DFT results

P substituting for Mo at the coincidence interface of tetragonal MoSi2(110) with Ru(0001) (one solute atom per 1.24 nm², matched at 7:19 surface cells, rotated by 4.2°, Ru strained by 1.6% and 1.3%) was studied in r2SCAN (remark: not checked against measurements; an idealized interface, with no sites tried inside the Ru), where its energy change on moving the solute from a substitutional site in bulk MoSi$_2$ to the most stable segregation site equals -3.64 eV.
Si-site Al at the symmetric tilt grain boundary with (114) boundary plane and [1-10] tilt axis in C11b MoSi$_2$ (solute at the Si site with the most free volume, 1 atom per 0.81 nm²) was studied in r2SCAN (remark: not checked against measurements), where its segregation energy from substitutional solution in the MoSi$_2$ bulk (negative when the solute is bound) equals -0.03 eV.